DFT-r2SCAN run on amorphous InGaO_x (In/Ga = 1/5), Ga atom (bonded to 4 O; 3.18 Å from the defect) at interstitial H (charge -1; as H on metal; nearest metals Ga at 1.6 Å, Ga at 2.0 Å, Ga at 2.4 Å, In at 3.1 Å and Ga at 3.2 Å) (remark: not checked against measurements; a learned potential made the glass; usually not the lowest form at this charge; without the cell's charged background, about 0.2 eV higher per unit of positive charge; with the core hole its sign may differ) finished: Ga 1s XPS binding energy shift (initial-state approximation) referenced to the mean of all Ga sites in the defect-free film = -0.05 eV, initial-state Ga 1s core-level binding energy shift relative to the same atom in the defect-free structure = 0.02 eV